- a-InGaZnO (In:Ga:Zn = 2:1:1), O atom (bonded to 1 In, 1 Ga and 1 Zn; 3.13 Å from the defect) at interstitial H (charge +1; as a hydroxyl; nearest metals Ga at 2.3 Å, In at 2.6 Å, In at 2.8 Å, Ga at 3.1 Å and In at 3.2 Å): r2SCAN (remark: such values missed their lab check; a learned potential made the glass; includes a lasting rearrangement of the glass) C_Q(¹⁷O) 4.96 MHz, EFG asymmetry parameter η 0.78
- a-InGaZnO (In:Ga:Zn = 1:3:2), O atom (bonded to 1 In and 2 Ga; to 1 In, 1 Ga and 2 Zn without the defect; 1.59 Å from the defect) at an O vacancy (charge +2; the missing O was bonded to 3 Ga; nearest metals Ga at 1.9 Å, Ga at 2.1 Å, Ga at 2.4 Å, Ga at 3.3 Å and Ga at 3.3 Å): r2SCAN (remark: such values missed their lab check; a learned potential made the glass; includes a lasting rearrangement of the glass) C_Q(¹⁷O) 5.95 MHz, EFG asymmetry parameter η 0.26
- amorphous In-Zn-O with In:Zn = 5:1, O atom (bonded to 3 In and 1 Zn; 2.74 Å from the defect) at an O vacancy with one H 3.7 Å away (charge -1; as H on metal; the missing O was bonded to 3 In; the metals nearest to the vacant site are In at 1.9 Å, In at 2.0 Å, In at 2.4 Å, In at 2.7 Å and Zn at 4.0 Å): HSE06 on r²SCAN geometries (remark: such values missed their lab check; a learned potential made the glass; the structure isn't a minimum in HSE06; it may ionize in a larger cell; metals trap two of the electrons, and in HSE06 such forms are almost never as stable as charge +1) C_Q(¹⁷O) 2.22 MHz
- amorphous In-Ga-Zn oxide (In:Ga:Zn = 1:3:6), O atom (bonded to 2 Ga and 1 Zn; 2.46 Å from the defect) at an O vacancy holding two H (charge 0; as two H on metals; the missing O was bonded to 1 Ga and 3 Zn; nearest metals Ga at 1.6 Å, Zn at 2.1 Å, Zn at 2.2 Å, Zn at 2.7 Å and Zn at 3.4 Å): r2SCAN (remark: such values missed their lab check; a learned potential made the glass) C_Q(¹⁷O) 4.72 MHz, EFG asymmetry parameter η 0.69
- amorphous In-Ga-O with In:Ga = 2:1, O atom (bonded to 2 In and 1 Ga at 1.77 to 2.11 Å), pristine, quenched model 4: r²SCAN with semicore states (remark: such values missed their lab check; a learned potential made the glass; the sign means little, as η is near 1) C_Q(¹⁷O) 5.03 MHz
- amorphous In-Zn-O with In:Zn = 2:1, O atom (bonded to 2 In and 2 Zn; 3.21 Å from the defect) at an O vacancy holding one H (charge -1; as H on metal; the missing O was bonded to 3 In; nearest metals In at 1.9 Å, In at 2.0 Å, In at 2.7 Å, Zn at 3.0 Å and Zn at 3.1 Å): LAK on r²SCAN geometries (remark: such values missed their lab check; a learned potential made the glass; it may ionize in a larger cell; metals trap two of the electrons, and in HSE06 such forms are almost never as stable as charge +1) C_Q(¹⁷O) -2.81 MHz
- amorphous Ga-Zn-O with Ga:Zn = 1:1, O atom (bonded to 3 Zn; 3.55 Å from the defect) at interstitial H (charge -1; as a hydroxyl; nearest metals Zn at 2.4 Å, Zn at 2.4 Å, Zn at 2.6 Å, Zn at 2.7 Å and Zn at 3.2 Å): r2SCAN (remark: such values missed their lab check; a learned potential made the glass; metals trap two of the electrons; includes a lasting rearrangement of the glass) C_Q(¹⁷O) 4.84 MHz, EFG asymmetry parameter η 0.39
- a-InGaZnO (In:Ga:Zn = 2:3:1), O atom (bonded to 3 In and 1 Zn; 2.65 Å from the defect) at an O vacancy with one H 3.4 Å away (charge -1; as H on metal; the missing O was bonded to 2 In, 1 Ga and 1 Zn; the metals nearest to the vacant site are In at 1.5 Å, In at 1.8 Å, In at 2.6 Å, In at 2.8 Å and Ga at 3.4 Å): LAK on r²SCAN geometries (remark: such values missed their lab check; a learned potential made the glass; metals trap two of the electrons, and in HSE06 such forms are almost never as stable as charge +1) C_Q(¹⁷O) -3.03 MHz
- amorphous In-Ga oxide (In:Ga = 1:2), O atom (bonded to 3 Ga at 1.83 to 1.88 Å), defect-free, quenched sample 5: r²SCAN with semicore states (remark: such values missed their lab check; a learned potential made the glass) C_Q(¹⁷O) 5.37 MHz
- amorphous In-Zn oxide (In:Zn = 1:5), O atom (bonded to 1 In and 3 Zn; 3.97 Å from the defect) at interstitial H (charge -1; as a hydroxyl; nearest metals Zn at 2.4 Å, Zn at 2.4 Å, In at 2.6 Å, Zn at 2.7 Å and In at 2.9 Å): HSE06 on r²SCAN geometries (remark: such values missed their lab check; a learned potential made the glass; it may ionize in a larger cell; metals trap two of the electrons, and in HSE06 such forms are almost never as stable as charge +1) C_Q(¹⁷O) 2.42 MHz
- a-InGaZnO (In:Ga:Zn = 1:2:1), O atom (bonded to 1 In, 2 Ga and 1 Zn; 2.83 Å from the defect) at interstitial H (charge -1; as H on metal; nearest metals Ga at 1.5 Å, Zn at 2.3 Å, Ga at 3.1 Å, Ga at 3.2 Å and Ga at 3.2 Å): HSE06 on r²SCAN geometries (remark: such values missed their lab check; a learned potential made the glass; usually not the lowest form at this charge; the sign means little, as η is near 1) C_Q(¹⁷O) 1.40 MHz
- amorphous In-Ga oxide (In:Ga = 1:1), O atom (bonded to 1 In and 2 Ga; 3.00 Å from the defect) at an O vacancy holding one H (charge +1; as H on metal; the missing O was bonded to 1 In and 2 Ga; nearest metals Ga at 1.6 Å, In at 2.2 Å, Ga at 2.8 Å, In at 3.4 Å and Ga at 3.6 Å): LAK on r²SCAN geometries (remark: such values missed their lab check; a learned potential made the glass; includes a lasting rearrangement of the glass) C_Q(¹⁷O) 2.48 MHz
- a-InGaZnO (In:Ga:Zn = 3:1:1), O atom (bonded to 4 In; 3.58 Å from the defect) at interstitial H (charge -1; as H on metal; nearest metals In at 1.8 Å, In at 2.0 Å, Ga at 3.2 Å, Zn at 3.3 Å and Ga at 3.5 Å): r2SCAN (remark: such values missed their lab check; a learned potential made the glass; usually not the lowest form at this charge) C_Q(¹⁷O) 2.40 MHz, EFG asymmetry parameter η 0.16
- amorphous In-Zn-O with In:Zn = 1:2, O atom (bonded to 1 In and 3 Zn; 3.69 Å from the defect) at an O vacancy (charge 0; the missing O was bonded to 2 In and 2 Zn; nearest metals In at 1.8 Å, Zn at 1.8 Å, Zn at 2.5 Å, In at 2.7 Å and Zn at 3.1 Å): r2SCAN (remark: such values missed their lab check; a learned potential made the glass) C_Q(¹⁷O) -2.32 MHz, EFG asymmetry parameter η 0.59
- amorphous In2O3 (a-In2O3), O atom (bonded to 4 In at 2.07 to 2.60 Å), pristine, quenched model 5: r²SCAN with semicore states (remark: such values missed their lab check; a learned potential made the glass) C_Q(¹⁷O) -2.33 MHz
- amorphous Ga-Zn-O with Ga:Zn = 5:1, O atom (bonded to 3 Ga; 2.47 Å from the defect) at an O vacancy with two H 2.7 and 4.2 Å away (charge +2; as one H on metal and a hydroxyl; the missing O was bonded to 3 Ga; the metals nearest to the vacant site are Ga at 2.0 Å, Ga at 2.1 Å, Ga at 2.4 Å, Ga at 2.8 Å and Ga at 3.4 Å): r2SCAN (remark: such values missed their lab check; a learned potential made the glass) C_Q(¹⁷O) 5.51 MHz, EFG asymmetry parameter η 0.26
- amorphous In-Ga oxide (In:Ga = 1:5), O atom (bonded to 1 In and 3 Ga at 1.91 to 2.55 Å), defect-free, quenched sample 5: LAK on r²SCAN geometries (remark: such values missed their lab check; a learned potential made the glass) C_Q(¹⁷O) 2.44 MHz
- a-InGaZnO (In:Ga:Zn = 1:1:2), O atom (bonded to 1 In, 1 Ga and 2 Zn; 3.30 Å from the defect) at an O vacancy (charge 0; the missing O was bonded to 1 Ga and 3 Zn; nearest metals Ga at 1.4 Å, Zn at 1.7 Å, Zn at 1.7 Å, Zn at 2.3 Å and Zn at 3.3 Å): r2SCAN (remark: such values missed their lab check; a learned potential made the glass) C_Q(¹⁷O) 2.92 MHz, EFG asymmetry parameter η 0.68
- a-InGaZnO (In:Ga:Zn = 2:1:2), O atom (bonded to 2 In and 2 Zn; 3.34 Å from the defect) at an O vacancy (charge +2; the missing O was bonded to 1 In and 3 Zn; nearest metals Zn at 1.9 Å, Zn at 2.4 Å, Zn at 2.4 Å, In at 2.6 Å and Zn at 3.1 Å): r2SCAN (remark: such values missed their lab check; a learned potential made the glass) C_Q(¹⁷O) 2.93 MHz, EFG asymmetry parameter η 0.79
- a-InGaZnO (In:Ga:Zn = 4:1:1), O atom (bonded to 2 In, 1 Ga and 1 Zn; 3.03 Å from the defect) at interstitial H (charge -1; as H on metal; nearest metals In at 1.8 Å, In at 2.1 Å, Zn at 3.0 Å, In at 3.1 Å and In at 3.4 Å): r2SCAN (remark: such values missed their lab check; a learned potential made the glass; usually not the lowest form at this charge) C_Q(¹⁷O) 3.58 MHz, EFG asymmetry parameter η 0.62
- a-InGaZnO (In:Ga:Zn = 3:2:1), O atom (bonded to 2 In and 1 Ga; 2.77 Å from the defect) at interstitial H (charge -1; as a hydroxyl; nearest metals Ga at 2.3 Å, Ga at 2.6 Å, Zn at 2.6 Å, Ga at 2.7 Å and In at 2.9 Å): r2SCAN (remark: such values missed their lab check; a learned potential made the glass; it may ionize in a larger cell; metals trap two of the electrons, and in HSE06 such forms are almost never as stable as charge +1) C_Q(¹⁷O) 4.83 MHz, EFG asymmetry parameter η 0.38
- amorphous In-Zn-O with In:Zn = 1:1, O atom (of a hydroxyl; neighbours Zn at 2.01 Å (which has 4 O), Zn at 2.07 Å (5 O), In at 2.48 Å (5 O); H at 0.978 Å; 0.98 Å from the defect) at interstitial H (charge -1; as a hydroxyl; nearest metals Zn at 2.4 Å, Zn at 2.5 Å, Zn at 2.8 Å, Zn at 2.8 Å and Zn at 2.8 Å): r2SCAN (remark: such values missed their lab check; a learned potential made the glass; it may ionize in a larger cell; metals trap two of the electrons, and in HSE06 such forms are almost never as stable as charge +1) C_Q(¹⁷O) -5.39 MHz, EFG asymmetry parameter η 0.09
- amorphous In-Zn oxide (In:Zn = 1:3), O atom (bonded to 1 In and 3 Zn; 3.25 Å from the defect) (the lower in coupling of 2 such) at an O vacancy holding one H (charge +1; as H on metal; the missing O was bonded to 1 In and 3 Zn; nearest metals Zn at 2.0 Å, Zn at 2.1 Å, In at 2.4 Å, Zn at 2.8 Å and Zn at 3.4 Å): LAK on r²SCAN geometries (remark: such values missed their lab check; a learned potential made the glass) C_Q(¹⁷O) -1.91 MHz
- amorphous Ga-Zn-O with Ga:Zn = 1:2, O atom (bonded to 2 Ga and 1 Zn at 1.81 to 1.89 Å), pristine, quenched model 7: r²SCAN with semicore states (remark: such values missed their lab check; a learned potential made the glass) C_Q(¹⁷O) 5.09 MHz